Q: What does HSE06-D3(BJ)//r2SCAN+rVV10 give for the reaction [C2H2N3]* + Ru(tmm)(CO)3 → [C2H2N3]Ru(tmm)(CO)2* + CO (Ru(tmm)(CO)3 = tricarbonyl(trimethylenemethane)ruthenium) at a full inhibitor layer of 1,2,4-triazole (bound by triazole + OH* → C2H2N3* + H2O; 3.4 per nm²) on amorphous SiO$_{2}$ with 4.1×10¹⁴ OH/cm² (in-plane cell area 1.45 nm²) (remark: not checked against measurements; one patch of a glass that a learned potential made; the slab has a lower form)?
A: The reaction energy (from the separated reactants to the adsorbed products) is 0.35 eV and the reaction energy (from the separated reactants to the separated products) is 0.54 eV.

Task: estimate the rev-vdW-DF2//r2SCAN+rVV10 result for the reaction Ru(CO)3(tmm·H)* + H2 → Ru(CO)2(tmm·H)(H2)* + CO on hydroxylated monoclinic ZrO2(-111), with 4.5 bridging OH per nm², carrying the product of O-H* + Ru(tmm)(CO)3 → O-Ru(CO)3(tmm·H)* (in-plane cell area 1.33 nm²) (remark: not checked against measurements).
Answer: reaction energy (from the separated reactants to the adsorbed products) 0.68 eV, reaction energy (from the separated reactants to the separated products) 1.07 eV and desorption energy of the gaseous product 0.39 eV